First-principles data

1. triclinic SrBi2HfS4O2 [P1, no. 1]: HSE06 calculated band gap 2.57 eV
2. cubic ScPdCuSn(110) surface [F-43m, no. 216], film thickness 6.8 Å: HSE06 calculated band gap 0.00 eV
3. tetragonal Ti2Ag5(110) surface [I4/mmm, no. 139], film thickness 10.2 Å: HSE06 calculated band gap 0.00 eV
4. rhombohedral K2Na2HgAs2(11-20) surface [R-3m, no. 166], film thickness 5.3 Å: PBEsol calculated band gap 0.82 eV